DFT results

Formula & Space group & Case & Theory & Remark & Cleavage energy Ecl [J/m^2] \\
\hline
HfZrTi2Se8 & No. 10 & two-dimensional (2D) nanosheet, 2 layers thick & PBE+D3(BJ) & - & 0.52 \\
In2SeS & No. 164 & two-dimensional (2D) nanosheet, 2 layers thick & revPBE+D3(BJ) & - & 0.45 \\
CdCl2 & R-3m & sheet, 4 layers & PET-OMat-S+D3(BJ) (machine-learned potential) & - & 0.20 \\
bulk Janus 3R-MoSSe & - & two-dimensional (2D) nanosheet, 2 layers thick & DFT-LDA & - & 0.32 \\
BiSbTe3 & No. 10 & two-dimensional (2D) nanosheet, number of layers: 1 & PBE+D3 & - & 0.34 \\
nickel thiogallate & No. 164 & two-dimensional (2D) nanosheet, 2 layers thick & PBE+D3(BJ) & not the ground state & 0.31 \\
tetragonal tin(II) oxide & - & two-dimensional (2D) nanosheet, 4 layers thick & PBE+D3(BJ) & - & 0.59 \\
Pt2SSe3 & No. 6 & two-dimensional (2D) nanosheet, number of layers: 1 & r2SCAN+D3(BJ) & - & 0.43 \\
Bi3SbTe6 & No. 8 & two-dimensional (2D) nanosheet, number of layers: 1 & PET-OMAD-S+D3(BJ) (machine-learned potential) & - & 0.73 \\
BiSbSe2Te & R3m & sheet, 1 layer & PET-OMat-S+D3(BJ) (machine-learned potential) & - & 0.40 \\
WMoS3Se & Cm & sheet, 2 layers & SevenNet-0+D3(BJ) (machine-learned potential) & - & 0.52 \\
PbHgSe2 & No. 160 & two-dimensional (2D) nanosheet, 2 layers thick & DFT-LDA & - & 0.23 \\
TlGaSeTe & No. 160 & two-dimensional (2D) nanosheet, number of layers: 1 & PBE+D3(BJ) & - & 0.32 \\
InGaSeTe & No. 156 & two-dimensional (2D) nanosheet, number of layers: 1 & PET-OMAD-S+D3(BJ) (machine-learned potential) & - & 0.45 \\
rhombohedral diantimony triselenide & - & two-dimensional (2D) nanosheet, 2 layers thick & MACE-MPA-0+D3(BJ) (machine-learned potential) & - & 0.37 \\
InGaSe2 & No. 160 & two-dimensional (2D) nanosheet, number of layers: 1 & SevenNet-0+D3(BJ) (machine-learned potential) & - & 0.30 \\
Li2ReCl6 & No. 148 & two-dimensional (2D) nanosheet, 2 layers thick & MACE-MPA-0+D3(BJ) (machine-learned potential) & - & 0.20 \\
orthorhombic germanium(II) selenide & - & two-dimensional (2D) nanosheet, 2 layers thick & rev-vdW-DF2 & - & 0.50 \\
HfZrSe3Te & P21/m & sheet, 2 layers & PBE+D3(BJ) & - & 0.46 \\
lead monoselenide & No. 63 & two-dimensional (2D) nanosheet, 3 layers thick & rev-vdW-DF2 & - & 0.46 \\
SnGeBi4Te8 & No. 12 & two-dimensional (2D) nanosheet, 2 layers thick & rev-vdW-DF2 & - & 0.33 \\
HfSn2S5Se & Cm & sheet, 1 layer & PBE+D3(BJ) & - & 0.34 \\
boron nitride & No. 187 & two-dimensional (2D) nanosheet, 2 layers thick & DFT-LDA & - & 0.16 \\
MnBi2Te4 & No. 166 & two-dimensional (2D) nanosheet, 2 layers thick & PBE+D3(BJ) & - & 0.45 \\
Sn2S3Se & No. 26 & two-dimensional (2D) nanosheet, 2 layers thick & PET-MAD-S 1.6+D3(BJ) (machine-learned potential) & - & 0.31 \\
Janus PtSSe & - & two-dimensional (2D) nanosheet, 4 layers thick & PBE+D3(BJ) & - & 0.75 \\
Al2TeSe & No. 160 & two-dimensional (2D) nanosheet, 3 layers thick & PBE+D3(BJ) & - & 0.30 \\
SnGeSe4 & P2/m & sheet, 1 layer & PBE+D3(BJ) & - & 0.38 \\
InSbSeTe2 & No. 160 & two-dimensional (2D) nanosheet, number of layers: 1 & DFT-LDA & - & 0.38 \\
ZnCd3Se4 & No. 121 & two-dimensional (2D) nanosheet, 3 layers thick & PBE+D3(BJ) & - & 0.52 \\
HfZrTaSe6 & Cm & sheet, 2 layers & PBE+D3(BJ) & - & 0.53 \\
zirconium pentatelluride & No. 63 & two-dimensional (2D) nanosheet, 3 layers thick & PBE+D3(BJ) & doubtful & 0.37 \\